Calculated properties

gaseous Ni(CH3N(CH3)CH2C(CH3)O)(dmap), dmap: 1-dimethylamino-2-propoxide / ωB97M-V//ωB97X-D3(BJ) / energy of the quartet relative to the doublet: 46.0 kJ/mol
gaseous Co(dmamp)2, dmamp: 1-dimethylamino-2-methyl-2-propoxo / ωB97M-V//PBE0-D3(BJ) / energy of the quartet relative to the doublet: 20.3 kJ/mol
gaseous IrI4 / ωB97M(2)//PBE0-D3(BJ) / energy of the quartet relative to the doublet: 49.1 kJ/mol
gaseous Ni(CH3N(CH3)CHCH(CH3)O)(dmap), dmap: 1-dimethylamino-2-propoxide / PW6B95-D3(BJ)//ωB97X-V (remark: spin-contaminated) / energy of the quartet relative to the doublet: 42.8 kJ/mol
gaseous Ru(mmp)3, mmp: 1-methoxy-2-methyl-2-propoxo / PBE0-D3(BJ) / energy of the quartet relative to the doublet: 26.4 kJ/mol
gaseous CoCp2 / ωB97M-V//PBE0-D3(BJ) (remark: a ground state's spin is unsure) / energy of the quartet relative to the doublet: 11.2 kJ/mol